| formula | symmetry | case | experiment | method | result |
|---|---|---|---|---|---|
| CdZn5SeTe5 | P3m1 | - | - | SevenNet-l3i5 (machine-learned potential) | lowest optical phonon at the zone centre (negative if imaginary) 22.62 cm⁻¹ |
| cadmium diphosphate | C2/m, monoclinic | - | - | PET-MAD-S 1.6 (machine-learned potential) | lowest optical phonon at the zone centre (negative if imaginary) 69.95 cm⁻¹ |
| 2H-SiGe | - | (0001) biaxial strain, ε = +3% | - | GGA-PBEsol | lowest optical phonon at the zone centre (negative if imaginary) 65.62 cm⁻¹ |
| w-boron nitride | P63mc, hexagonal | under biaxial strain of +1.5% in the (0001) plane, other dimensions fixed | unstrained BN (phase not stated): electronic permittivity = 4.5 | GGA-PBEsol | lowest optical phonon at the zone centre (negative if imaginary) 466.9 cm⁻¹; mean electronic relative permittivity 4.601 |
| Al2SeS | - | two-dimensional structure | - | PET-OMAD-S (machine-learned potential) | lowest optical phonon at the zone centre (negative if imaginary) 62.60 cm⁻¹ |
| LaAgZnAs2 | P3m1, trigonal | shear strain of +5.4% between the [1-100] and [0001] directions | - | GGA-PBEsol | lowest optical phonon at the zone centre (negative if imaginary) 55.26 cm⁻¹ |
| ThGeTe | I4/mmm, tetragonal | - | - | r²SCAN | lowest optical phonon at the zone centre (negative if imaginary) -113.2 cm⁻¹ |
| SnSiO4 | Cmmm, orthorhombic | (001) biaxial strain, ε = -1.5% | - | GGA-PBEsol | lowest optical phonon at the zone centre (negative if imaginary) 122.9 cm⁻¹ |
| VCoSi | F-43m | - | - | MACE-MPA-0 (machine-learned potential) | lowest optical phonon at the zone centre (negative if imaginary) 237.7 cm⁻¹ |
| orthorhombic CaCl2 | Pnnm | - | - | GGA-PBEsol | lowest optical phonon at the zone centre (negative if imaginary) 41.01 cm⁻¹ |
| AgAu2 | Immm, orthorhombic | (001) biaxial strain, ε = -3% | - | DFT-LDA | lowest optical phonon at the zone centre (negative if imaginary) 73.21 cm⁻¹ |
| 1T-stannic selenide | P-3m1, trigonal | - | - | optB88-vdW | lowest optical phonon at the zone centre (negative if imaginary) 115.2 cm⁻¹ |